Calculated properties

Compound & Space group & Method & Remark & Result \\
\hline
UFe5Sn & Pnma & r2SCAN & - & formation energy 0.0 eV atom⁻¹ \\
Sr$_{2}$AgAu$_{3}$In$_{4}$ & P-4m2 & r2SCAN & - & calculated E$_{g}$^SOC 0.00 eV \\
V$_{12}$PtGa$_{3}$ & Pmmm & r2SCAN & - & elastic constant C$_{44}$ 65.6 GPa; elastic constant C$_{55}$ 59.1 GPa; elastic constant C$_{66}$ 63.2 GPa \\
Bi$_{6}$TiV$_{2}$O$_{16}$ & C2 & r2SCAN+SOC & - & spin splitting of the valence band 1 meV; CB spin splitting 10 meV; conduction-band spin-splitting coefficient α 0.14 eV Å \\
Co3RuIr4 & P4/mmm & r2SCAN & - & real part of the relative permittivity at 633 nm -25; imaginary permittivity ε″ at 633 nm 41 \\
TiVMoZn & P4mm & r2SCAN & - & plasma energy 3.10 eV; root-mean-square Fermi velocity 2.61 ×10⁵ m/s; λ × ρ$_{0}$ 14.3 ×10⁻¹⁶ Ω m²; ω$_{p}$,min 2.29 eV; maximum plasma energy ħω_p 3.44 eV; electrical resistivity times electron mean free path (ρ·λ) for transport along the best axis 11.9 ×10⁻¹⁶ Ω m² \\
FeRh$_{15}$Ir$_{4}$ & P4/mmm & r2SCAN & - & N(E$_{F}$) 1.05 per eV per atom \\
KReF$_{5}$ & C2/c & r2SCAN & - & minimum Re–F interatomic distance 1.93 Å; minimum K–F interatomic distance 2.58 Å \\
C14H8Cl2N2O & P-1 & r2SCAN+rVV10 & - & formation energy 0.0 eV atom⁻¹ \\
ZrPSe & Immm & r2SCAN & - & N(E$_{F}$) 0.12 per eV per atom \\
Th$_{2}$FeB$_{10}$ & Pbam & r2SCAN & - & Th 6d PDOS per atom integrated over occupied states 2.2; occupied Th 6d band centre relative to E$_{F}$ -4.39 eV; Th 5f PDOS per atom integrated over occupied states 0.7; occupied Th 5f band centre relative to E$_{F}$ -2.43 eV; Fe 3d PDOS per atom integrated over occupied states 6.8; occupied Fe 3d band centre relative to E$_{F}$ -2.05 eV \\
Sn3Bi3Sb & P-1 & r2SCAN+rVV10 & - & smallest tin–tin separation d$_{min}$ 3.01 Å; minimum Sn–Sb interatomic distance 3.03 Å; minimum Sn–Bi interatomic distance 3.10 Å \\
La$_{4}$Si$_{3}$ & I-43d & r2SCAN & - & zz component of the La electric-field-gradient tensor in its principal axis system -6.59 ×10²¹ V/m²; electric field gradient asymmetry η at the lanthanum nucleus 0.00; absolute value of eQV_zz/h at the lanthanum nucleus 32.8 MHz; highest pure quadrupole resonance frequency of lanthanum 7.03 MHz; zz component of the Si electric-field-gradient tensor in its principal axis system 1.63 ×10²¹ V/m²; electric field gradient asymmetry η at the silicon nucleus 0.00 \\
TaVAl & Amm2 & r2SCAN & - & elastic constant C$_{11}$ 330 GPa; elastic constant C$_{12}$ 109 GPa; elastic constant C$_{13}$ 106 GPa; elastic constant C$_{22}$ 278 GPa; elastic constant C$_{23}$ 114 GPa; elastic constant C$_{33}$ 304 GPa \\
Sc$_{4}$SbS$_{2}$ & Cmcm & r2SCAN & metallic, and in good metals electrons carry most of the heat & PBEsol+SOC carrier thermal conductivity LσT at 300 K 10 W/(m·K); bulk-to-shear modulus ratio 1.92; longitudinal wave velocity 6.04 km/s; shear-wave speed c$_{s}$ 3.35 km/s; average elastic wave velocity v$_{m}$ 3.73 km/s; Debye temperature θ$_{D}$ 406 K; κ$_{L}$,min 0.95 W/(m·K) \\
Na3As-type Na$_{3}$P & - & r2SCAN shifted to the HSE06 gap & - & index of refraction at 589 nm for light polarized perpendicular to the c-axis 2.83; refractive index for 589 nm light polarised parallel to the c-axis 3.06 \\
Rh3Al16 & Ccce & r2SCAN & - & bulk modulus B$_{0}$ 110 GPa \\
Ag4PdF7 & P1 & r2SCAN & - & average Bader volume of Ag 17.5 Å3; average Bader volume of Pd 14.5 Å3; average Bader volume of F 12.5 Å3 \\
C$_{28}$H$_{34}$CuN$_{4}$O$_{6}$ & P-1 & r2SCAN+rVV10 & - & N 2p PDOS per atom integrated over occupied states 3.3; occupied N 2p band centre relative to the VBM -5.33 eV; H 1s PDOS per atom integrated over occupied states 0.6; occupied H 1s band centre relative to the VBM -5.35 eV; Cu 3d PDOS per atom integrated over occupied states 9.3; occupied Cu 3d band centre relative to the VBM -2.04 eV \\
La$_{2}$Pt$_{4}$AgP$_{3}$ & P-4m2 & r2SCAN & - & cell volume per atom 19 A^3/atom \\
RbNbOBr4 & C2 & r2SCAN+rVV10 & - & zz component of the Rb electric-field-gradient tensor in its principal axis system 2.35 ×10²¹ V/m²; electric field gradient asymmetry η at the rubidium nucleus 0.62; absolute value of eQV_zz/h at the rubidium nucleus 7.57 MHz; highest pure quadrupole resonance frequency of rubidium 4.02 MHz; zz component of the Nb electric-field-gradient tensor in its principal axis system -12.9 ×10²¹ V/m²; electric field gradient asymmetry η at the niobium nucleus 0.19 \\
Sc$_{6}$Ga$_{2}$ON & Fm-3m & r2SCAN & metallic, and in good metals electrons carry most of the heat & bulk-to-shear modulus ratio 1.34; longitudinal wave velocity 7.21 km/s; shear-wave speed c$_{s}$ 4.41 km/s; average elastic wave velocity v$_{m}$ 4.87 km/s; Debye temperature θ$_{D}$ 570 K; κ$_{L}$,min 1.4 W/(m·K) \\
Cs3RuCl7 & P4/mbm & r2SCAN+rVV10 & - & formation energy -1.7 eV atom⁻¹ \\
MgIr$_{4}$B$_{4}$ & P4$_{2}$/nmc & r2SCAN & - & bulk resistivity times mean free path along the axis where the product is largest 21.6 ×10⁻¹⁶ Ω m² \\
MnCoAlB2 & Amm2 & r2SCAN & - & partial DOS of Mn 3d states at E$_{F}$ per eV and Mn atom 0.71; partial DOS of Co 3d states at E$_{F}$ per eV and Co atom 1.05; partial DOS of Al 3p states at E$_{F}$ per eV and Al atom 0.14; partial DOS of B 2p states at E$_{F}$ per eV and B atom 0.14 \\
Sr$_{3}$Pd$_{2}$In$_{9}$ & Immm & r2SCAN & - & formation energy -0.6 eV atom⁻¹ \\
TaRu$_{3}$ & R-3m & r2SCAN & - & average Bader volume of Ta 12.3 Å3; average Bader volume of Ru 15.3 Å3 \\
LiThBiS & P4/nmm & r2SCAN & - & valence-band hole effective mass within the ab plane 0.23 mₑ; hole effective mass along the c axis 0.42 mₑ \\
Ca(OH)F & Pmn2$_{1}$ & r2SCAN shifted to the HSE06 gap & - & photon energy hν at the 1 per micron onset of direct absorption 6.99 eV; calculated absorption onset energy minus bandgap 0.05 eV; photon energy hν at the 10 per micron onset of direct absorption 8.70 eV; α$_{direct}$ at λ = 589 nm 0.00 per μm; ideal PCE at 0.5 μm absorber thickness (direct transitions only) 0.0 % \\
La$_{2}$NiIrZn$_{4}$ & Amm2 & r2SCAN & - & mean net atomic charge of La from Bader analysis 1.38 e; mean net atomic charge of Ni from Bader analysis -0.72 e; mean net atomic charge of Ir from Bader analysis -1.40 e; mean net atomic charge of Zn from Bader analysis -0.16 e \\
VMn2NiP2 & Pmc21 & r2SCAN & - & P 3p PDOS per atom integrated over occupied states 3.9; occupied P 3p band centre relative to E$_{F}$ -5.33 eV \\
HfNbSi$_{2}$ & Pmc2$_{1}$ & r2SCAN & - & formation energy -0.7 eV atom⁻¹ \\